Computed values

| Compound | Space group | Case | Functional | Remark | Result |
|---|---|---|---|---|---|
| third transition state in the aqueous cleavage of the Si-Si bond of Si(OH)3-SiH(SiH3)2 (a cluster model of silicon) by F⁻ | - | 3 further explicit waters, etchant at 1 mol/L, associative path; at this point: H transfer | B3LYP-D4/C-PCM | - | d(Si–Si) for the bond to the leaving group 4.081 Å; modulus of the imaginary frequency ω_i 1135 1/cm |
| antipolar orthorhombic (Pbca) HfO2 with La on 12.5% of the cation sites and compensating vacancies on 3.12% of the O sites | - | clamped to the polar phase's (001) plane at -2% biaxial strain, in its own lowest orientation, one quasi-random Hf28La4O62 cell | r²SCAN+rVV10 | not checked against measurements | shortest pseudocubic lattice parameter 4.992 Å; intermediate pseudocubic lattice constant 5.163 Å; longest pseudocubic lattice constant 5.297 Å |
| the reaction cyclo[CCHCHCHCCHCHCH]* → CHCHCCHCHCHCCH* on Rh(100) | - | - | harmonic transition-state theory on rev-vdW-DF2 | this method missed its lab check on barriers | log10 of the forward rate constant in s⁻¹ at 200 °C 6.2; log10 of the forward rate constant in s⁻¹ at 300 °C 7.5; log10 of the forward rate constant in s⁻¹ at 400 °C 8.4; log10 of the reverse rate constant in s⁻¹ at 300 °C -4.1 |
| cubic BaZrO3 | Pm-3m, cubic | cubic perovskite phase, loaded in tension along [111] under uniaxial-stress conditions | r2SCAN | past the first instability in r2SCAN | elastic strain energy per atom under a tensile strain of 52.5% 1624.2 meV per atom; elastic strain energy per atom under a tensile strain of 55% 1735.4 meV per atom; elastic strain energy per atom under a tensile strain of 57.5% 1845.0 meV per atom |
| cubic BN | F-43m, cubic | vacancy–carbon complex (v_{N}–C_{N}), charge +1, spin 1/2, about Cs symmetry, nucleus: B with 4 N at 1.55 to 1.60 Å, 2.41 Å from the atom with the most spin, mean of 2 alike | HSE06 | - | ¹¹B quadrupolar coupling constant C_Q 0.63 MHz; quadrupole asymmetry parameter 0.23; atomic spin population (Voronoi partitioning) 0.007 electrons; local s-channel spin population (PAW-sphere projection) 0.001 electrons; integrated p spin density inside the atomic PAW sphere 0.004 electrons |
| fluorinated monoclinic HfO2(-111), with 18.3 F per nm² | - | N atom (bonded to 2 C and Zr, and to Hf of the surface) of intact adsorbed ZrCp(NMe2)3, coverage 0.76 per nm² | r²SCAN+rVV10 | the surface is metastable, as it has a lower form; partly dissociated, with a bond stretched by over 18%; a bond of the surface opens | minimum N–C bond length 1.48 Å; N-C bond length (max) 1.49 Å; interatomic distance between bonded N and Zr atoms 2.46 Å; N(adsorbate)-Hf(surface) bond distance 2.15 Å; z coordinate relative to the highest non-hydrogen atom of the slab without adsorbate 1.5 Å |
| Ti2N | P42/mnm | P trapped at a vacancy of N, P next to 6 Ti, including the vacancy's formation, P taken from P2 gas, removed N referred to the pure element | PBEsol on rescaled r²SCAN geometries | not checked against measurements | dissolution energy neglecting zero-point vibrations 2.20 eV; ZPE-corrected solution energy (ZPE from r2SCAN) 2.27 eV |
| In-Ga-Zn oxide (amorphous, 1:1:2 metal atomic ratio) | - | In atom (bonded to 5 O; 2.66 Å from the defect) at interstitial H (charge +1; as a hydroxyl; nearest metals Zn at 2.5 Å, Zn at 2.5 Å, In at 2.7 Å, In at 2.7 Å and In at 2.7 Å) | LAK on r²SCAN geometries | such values missed their lab check, which had only other elements; a learned potential made the glass; includes a lasting rearrangement of the glass | ¹¹⁵In quadrupole coupling C_Q (eQV_zz/h) -246 MHz |
| W on Ir(111)-supported pseudomorphic bilayer Ru (one adatom) | - | - | transition-state theory on PBEsol with r²SCAN+rVV10's prefactor | not checked against measurements; the added element's arrangement is assumed | Γ_hop per path in the easiest direction at 25 °C 120 s⁻¹; Γ_hop per path in the easiest direction at 100 °C 14000 s⁻¹; Γ_hop per path in the easiest direction at 250 °C 3.2e+06 s⁻¹; Γ_hop per path in the easiest direction at 400 °C 6.5e+07 s⁻¹ |
| substrate-free 1L-WSi2N4 with one adsorbed Si atom | - | - | HSE06 | such values missed their lab check | (1+/0) defect level above the top of the valence band 0.44 eV; (1+/0) defect level below the bottom of the conduction band 2.19 eV; absolute (+1/0) transition level (vacuum level = 0) -5.04 eV; (0/1−) defect level above the top of the valence band 2.17 eV; (0/1−) defect level below the bottom of the conduction band 0.46 eV; absolute (0/-1) transition level (vacuum level = 0) -3.31 eV |
| wurtzite GaN with Cr on 8.33% of the cation sites | - | stress-free, one quasi-random Ga44Cr4N48 cell | r2SCAN | not checked against measurements; the gap is narrow, which makes responses unsure | electromechanical coupling coefficient k_t² 1.5 % |
| low-cristobalite SiO2(101) (single-silanol coverage: 4.9 nm⁻²) | - | band of the Si-O stretch of O bonded to Mo and Si (mixed with the Mo-O stretch of O bonded to Mo and Si; one mode per cell) at the reacting site after the step O-MoCl4* + H2O → O-MoCl3(OH)* + HCl (earlier: MoCl5 binds at O-H and loses Cl as HCl), supercell cross-section 1.6 nm² | r²SCAN+rVV10 | not checked against measurements; the product may have lower forms | IR intensity per cell from the dynamic dipole normal to the surface 340 km/mol |